First-principles data

Compound	Space group	Case	Theory	Remark	E_surf [J/m²]
NaTaN2	R-3m	(10-14) surface	r²SCAN+rVV10	-	1.13
Zr2Hf3Sc	P-62m, no. 189	(11-22)-oriented surface	r2SCAN meta-GGA	-	1.94
Ti3O3N2	Cmcm, no. 63	(0 2 3)-oriented surface	r2SCAN meta-GGA	-	1.05
Y6As5	C2/m, no. 12	(1 0 -1)-oriented surface	r2SCAN meta-GGA	-	0.76
In2Mg2SeS4	P-3m1, no. 164	(0001)-oriented surface	r²SCAN+rVV10	-	0.13
ZrZnN2	Pna21, no. 33	(0 1 0)-oriented surface	r2SCAN meta-GGA	-	1.63
CuCd2GaTe4	I-42m	(110) surface	r2SCAN meta-GGA	-	0.30
Cd9Ru4La11	Cmmm, no. 65	(1 0 0)-oriented surface	r2SCAN meta-GGA	-	0.81
RuLaCa2O6	Pc, no. 7	(1 1 -3)-oriented surface	r2SCAN meta-GGA	-	1.21
Lu3Sb2Se	Immm	(103) surface	r2SCAN meta-GGA	-	0.57
SnIn4Se8	P-4, no. 81	(1 0 2)-oriented surface	r²SCAN+rVV10	may be polar	0.59
InHf3O	Cmcm, no. 63	(0 1 1)-oriented surface	r2SCAN meta-GGA	-	1.68
Fe2P-type Ni2P	-	(11-21)-oriented surface, no spin	r2SCAN meta-GGA	-	1.06
Zr5Si3	I4/mcm, no. 140	(1 1 1)-oriented surface	r2SCAN meta-GGA	-	1.92
ordered Cd0.75Zn0.25Te	I-42m, no. 121	(1 1 0)-oriented surface	r²SCAN+rVV10	-	0.39
MnP-type PdGe	-	(0 1 1)-oriented surface	r²SCAN+rVV10	-	1.27
Sb3SiSe6	R3, no. 146	(0 1 -1)-oriented surface	r2SCAN meta-GGA	perhaps lowered by a distortion	0.14
RuLiF6	R-3, no. 148	(11-26)-oriented surface	r2SCAN meta-GGA	-	0.21
cubic antiperovskite Ca3SbN	-	(2 1 1)-oriented surface	r²SCAN+rVV10	-	1.21
AlGaCu2S4	I-4, no. 82	(1 0 1)-oriented surface	r²SCAN+rVV10	-	0.73
Al3La4O10	I4/mmm, no. 139	(1 0 1)-oriented surface	DFT (PBEsol)	-	1.44
ordered PdIn0.5Al0.5	P4/mmm, no. 123	(1 0 2)-oriented surface	r2SCAN meta-GGA	-	1.10
SnGeO4	I-4	(101) surface	r2SCAN meta-GGA	-	0.66
MAX-phase GaNb2C	-	(20-21)-oriented surface	r2SCAN meta-GGA	-	2.16
C15 V2Ta	Fd-3m, no. 227	(1 0 0)-oriented surface	r2SCAN meta-GGA	-	3.02
Pr2PbS4	I-42d, no. 122	(1 0 0)-oriented surface	r²SCAN+rVV10	-	0.70
GaTaNi2	Fm-3m, no. 225	(3 3 1)-oriented surface, no spin	r2SCAN meta-GGA	-	2.15
Y2B4C	Immm, no. 71	(1 0 3)-oriented surface	r2SCAN meta-GGA	-	1.92
NiCoLa4	Pmc21, no. 26	(1 0 0)-oriented surface, no spin	r2SCAN meta-GGA	-	0.78
ordered HgTe0.5S0.5	R3m, no. 160	(10-14)-oriented surface	r²SCAN+rVV10	-	0.20
Au2S3	Fdd2	(010) surface	r²SCAN+rVV10	-	0.18
spinel Sc2ZnS4	-	(1 0 0)-oriented surface	r2SCAN meta-GGA	may be polar	0.80